Simulation summary

B3LYP-D4/C-PCM with 12 explicit outer waters run on aqueous [Sn(C3H2O4)(OH)]⁻, trigonal pyramidal, singlet, ligand bound by 2 carboxyl O; ligand, in any protonation state: malonate finished: average Sn–O bond distance for coordinated carboxy groups = 2.220 angstrom, mean Sn–OH bond distance = 2.093 angstrom, number of hydrogen bonds accepted from the solute by outer-shell water molecules = 1, total number of HBs accepted from the outer solvating waters = 7